Computed values

skutterudite CoAs$_3$, arsenic-site carbon, in the growth that favours it most | r2SCAN with HSE06 band edges | ΔE$_f$(q = 0) with the Fermi energy at the VBM: 3.50 eV | ΔE$_f$(q = -1) with the Fermi energy at the VBM: 3.50 eV